Simulation summary

We ran DFT (PBE) on CsCl-type AlCo and found that its DOS within ~0.2 eV of EF is 0.413 states/eV per atom and its avg. Fermi velocity vF is 2.909 10⁵ m/s.